ScInS3 [Cmc21] by the study of doping limits (r2SCAN+rVV10, against HSE06's band edges) → n-type Fermi-level limit below EC 0.20 eV, p-type dopability limit above the valence band edge 0.48 eV
AlSiCN [P3m1] by the study of doping limits (r2SCAN+rVV10, against HSE06's band edges) → n-type Fermi-level limit below EC 0.70 eV, p-type dopability limit above the valence band edge 0.71 eV
Ag2InGaS4 [I-4, tetragonal] by the study of doping limits (r2SCAN, against HSE06's band edges) → n-type Fermi-level limit below EC 0.19 eV, p-type dopability limit above the valence band edge 0.11 eV
delta-SrSiO3 by the study of doping limits (r2SCAN, against HSE06's band edges) → n-type Fermi-level limit below EC 0.64 eV, p-type dopability limit above the valence band edge 0.47 eV
two-layer pseudowollastonite (CaSiO3) [C2/c] by the study of doping limits (r2SCAN, against HSE06's band edges) → n-type Fermi-level limit below EC 0.89 eV, p-type dopability limit above the valence band edge 1.15 eV
kesterite Ag2ZnSnTe4 by the study of doping limits (r2SCAN+rVV10, against HSE06's band edges) → n-type Fermi-level limit below EC 0.28 eV, p-type dopability limit above the valence band edge -0.04 eV, lower of the n-type and p-type doping limits -0.04 eV
CuCd2GaTe4 [I-42m, tetragonal] by the study of doping limits (r2SCAN, against HSE06's band edges) → n-type Fermi-level limit below EC 0.37 eV, p-type dopability limit above the valence band edge 0.23 eV
SrP3 [C2/m] by the study of doping limits (r2SCAN+rVV10, against HSE06's band edges) → n-type Fermi-level limit below EC -0.45 eV, p-type dopability limit above the valence band edge -0.49 eV
Sm4PdO7 [P-1, triclinic] by the study of doping limits (r2SCAN, against HSE06's band edges) → n-type Fermi-level limit below EC 0.617 eV, p-type dopability limit above the valence band edge 0.77 eV
CsIn5S8 [C2/m, monoclinic] by the study of doping limits (r2SCAN+rVV10, against HSE06's band edges) → n-type Fermi-level limit below EC 0.025 eV
MgZnTe2 [P-4m2] by the study of doping limits (r2SCAN, against HSE06's band edges) → n-type Fermi-level limit below EC 0.17 eV, p-type dopability limit above the valence band edge -0.08 eV
Bi2Si3O9 [P63/m, hexagonal] by the study of doping limits (r2SCAN, against HSE06's band edges) → n-type Fermi-level limit below EC 0.99 eV, p-type dopability limit above the valence band edge 0.77 eV
BaY2O4 [Pnma] by the study of doping limits (r2SCAN, against HSE06's band edges) → n-type Fermi-level limit below EC 0.11 eV, p-type dopability limit above the valence band edge 0.70 eV
BaBi2O4 [C2/m] by the study of doping limits (r2SCAN+rVV10, against HSE06's band edges) → n-type Fermi-level limit below EC 0.57 eV
Sr2VN3 [C2/c, monoclinic] by the study of doping limits (r2SCAN, against HSE06's band edges) → n-type Fermi-level limit below EC -0.91 eV
Hg3BeTe4 [I-42m, tetragonal] by the study of doping limits (r2SCAN, against HSE06's band edges) → n-type Fermi-level limit below EC -0.08 eV, p-type dopability limit above the valence band edge -0.30 eV
LiAlSe2 [Pna21, orthorhombic] by the study of doping limits (r2SCAN, against HSE06's band edges) → n-type Fermi-level limit below EC 0.82 eV, p-type dopability limit above the valence band edge 0.57 eV
Na2Zn2Se3 [C2/c] by the study of doping limits (r2SCAN+rVV10, against HSE06's band edges) → n-type Fermi-level limit below EC 0.45 eV, p-type dopability limit above the valence band edge 0.41 eV
ZnGeSbAs [Cc, monoclinic] by the study of doping limits (r2SCAN+rVV10, against HSE06's band edges) → n-type Fermi-level limit below EC 0.27 eV, p-type dopability limit above the valence band edge -0.45 eV
monoclinic As2Se3 by the study of doping limits (r2SCAN+rVV10, against HSE06's band edges) → n-type Fermi-level limit below EC 0.23 eV, p-type dopability limit above the valence band edge -0.08 eV
CdZn4Se4S [Imm2, orthorhombic] by the study of doping limits (r2SCAN, against HSE06's band edges) → n-type Fermi-level limit below EC -0.261 eV, p-type dopability limit above the valence band edge -0.32 eV
CdZnSi2Sb4 [I-4] by the study of doping limits (r2SCAN, against HSE06's band edges) → n-type Fermi-level limit below EC 0.45 eV, p-type dopability limit above the valence band edge 0.00 eV, lower of the n-type and p-type doping limits 0.00 eV
chernovite-(Y) (YAsO4) by the study of doping limits (r2SCAN, against HSE06's band edges) → n-type Fermi-level limit below EC 0.58 eV, p-type dopability limit above the valence band edge 1.13 eV
LiGe3SbTe5 [R3m, rhombohedral] by the study of doping limits (r2SCAN+rVV10, against HSE06's band edges) → n-type Fermi-level limit below EC 0.95 eV, p-type dopability limit above the valence band edge 0.21 eV